According to DFT (r2SCAN), the (11-20) surface of Nb2CSb in R-3m (9.8 Å film) has a work function of 4.03 eV.
At the optB88-vdW level, a (11-20)-oriented surface of rhombohedral Mg4PtSi2 in R-3m (11.0 Å thick film) shows a work function of 3.76 eV.